{"formula": "AlMe2(OiPr) adsorbed on dried amorphous SiO2, with strained, exposed Si and 1.4 free OH per nm²", "case": "adsorbed as the whole molecule, 0.69 per square nanometre", "xc": "r2SCAN+rVV10", "remark": "one small patch, and a learned potential made the glass; the surface is metastable, as it has a lower form; at best metastable, as a reacted form is lower in r2SCAN+rVV10", "shortest Al_ads–O_surf bond distance [Å]": 1.93, "shortest O_ads–Si_surf bond distance [Å]": 1.76, "largest change in d(Al–O) from the free to the adsorbed molecule [Å]": 0.183, "largest change in d(C–O) from the free to the adsorbed molecule [Å]": 0.082, "largest change in d(C–H) from the free to the adsorbed molecule [Å]": -0.014}